Simulation summary

With DFT-HSE06, we obtain for orthorhombic copper(I) phosphate (Cu3PO4) (space group Pmn2_1) a computed minimum direct energy gap of 1.90 eV.